Computed values

| formula | case | functional | remark | lattice thermal conductivity κ_L at 300 K in the mass-only approximation for defect scattering [W m⁻¹ K⁻¹] | κ_lat at 300 K with the defect modeled as a pure force-constant perturbation [W m⁻¹ K⁻¹] |
|---|---|---|---|---|---|
| α-Ga2O3 | substitutional iron on the gallium site, charge q = 0, 2S = 5, n_def = 1×10²⁰ cm⁻³, direction-averaged | r²SCAN + T-matrix and Boltzmann transport | this method missed its lab check; leaves out scattering by the defect's spin or reorientation | 16.3 | 16.3 |